Calculated properties

the gas-phase dissociative ionization e⁻ + TeEtCl → TeEt + Cl⁺ + 2 e⁻ was studied in ωB97M-V//ωB97X-D3(BJ) (remark: not checked against measurements), where its thermodynamic threshold energy at 0 K equals 15.64 eV.
Within r2SCAN-D4//ωB97X-D3(BJ), the gas-phase ion-pair formation e⁻ + TeMe(SMe) → Te(SMe)⁻ + CH3⁺ + e⁻ (remark: not checked against measurements) is found to have a thermodynamic threshold energy at 0 K of 10.23 eV.
the gas-phase DEA pathway of RhCl(CO)2 with RhCl(CO)⁻ as the ionic fragment and CO as the neutral fragment was studied in ωB97M-V//ωB97X-D3(BJ) (remark: not checked against measurements), where its thermodynamic threshold energy at 0 K equals -1.09 eV.
Within B2GP-PLYP-D3(BJ)//ωB97X-D3(BJ), ion-pair dissociation of gaseous AgO into Ag⁺ and O⁻ by electron impact (remark: not checked against measurements) is found to have a thermodynamic threshold energy at 0 K of 8.03 eV.
Within r2SCAN-D4//ωB97X-D3(BJ), the gas-phase dissociative ionization e⁻ + ZrCl4(NCMe) → ZrCl3(NCMe)⁺ + Cl + 2 e⁻ (NCMe: acetonitrile) (remark: not checked against measurements) is found to have a thermodynamic threshold energy at 0 K of 10.52 eV.
the gas-phase dissociative electron attachment e⁻ + SeCl(NEtMe) → SeCl⁻ + NEtMe was studied in PBE0-D3(BJ)//ωB97X-D3(BJ) (remark: not checked against measurements), where its thermodynamic threshold energy at 0 K equals -0.08 eV.
Within ωB97M-V//ωB97X-D3(BJ), the gas-phase dissociative electron attachment e⁻ + Ir(C5Me5)(C2H4) → Ir(C2H4)⁻ + C5Me5 (remark: not checked against measurements; a ground state's spin is unsure; spin-contaminated) is found to have a thermodynamic threshold energy at 0 K of 3.55 eV.
Within B2GP-PLYP-D3(BJ)//ωB97X-D3(BJ), the gas-phase dissociative ionization e⁻ + HfHCl → HfH⁺ + Cl + 2 e⁻ (remark: not checked against measurements) is found to have a thermodynamic threshold energy at 0 K of 11.96 eV.
the gas-phase DEA pathway of LaCl3(NH3) with LaCl3⁻ as the ionic fragment and NH3 as the neutral fragment was studied in B2GP-PLYP-D3(BJ)//ωB97X-D3(BJ) (remark: not checked against measurements), where its thermodynamic threshold energy at 0 K equals -0.18 eV.
the gas-phase reaction e + FeO(OH)2 → Fe(OH)2 + O⁺ + 2e was studied in CCSD(T)//ωB97X-D3(BJ) (remark: not checked against measurements; a large triples correction), where its thermodynamic threshold energy at 0 K equals 16.52 eV.
the gas-phase dissociative ionization e⁻ + Al(SiMe3)Cl → Al(SiMe3) + Cl⁺ + 2 e⁻ was studied in r2SCAN-D4//ωB97X-D3(BJ) (remark: not checked against measurements), where its thermodynamic threshold energy at 0 K equals 17.40 eV.
Within ωB97M-V//ωB97X-D3(BJ), the gas-phase reaction e + CFI3 → CFI2 + I⁺ + 2e is found to have a thermodynamic threshold energy at 0 K of 12.10 eV.
the gas-phase ion-pair formation e⁻ + AsCl2(NEtMe) → AsCl2⁻ + NEtMe⁺ (rearranged) + e⁻ was studied in PBE0-D3(BJ)//ωB97X-D3(BJ) (remark: not checked against measurements; a ground state's spin is unsure), where its thermodynamic threshold energy at 0 K equals 6.06 eV.
Within r2SCAN-D4//ωB97X-D3(BJ), the gas-phase dissociative ionization e⁻ + Si(tBu)F2 → SiF2⁺ + tBu + 2 e⁻ (remark: not checked against measurements) is found to have a thermodynamic threshold energy at 0 K of 11.91 eV.
the gas-phase dissociative electron attachment e⁻ + RuMeF2 → RuF2 + CH3⁻ was studied in PBE0-D3(BJ)//ωB97X-D3(BJ) (remark: not checked against measurements), where its thermodynamic threshold energy at 0 K equals 2.08 eV.
the gas-phase DEA reaction CH3CHF2 + e⁻ → CH3CHF⁻ + F (parent molecule: 1,1-difluoroethane) was studied in ωB97M-V//ωB97X-D3(BJ) (remark: not checked against measurements), where its thermodynamic threshold energy at 0 K equals 5.10 eV.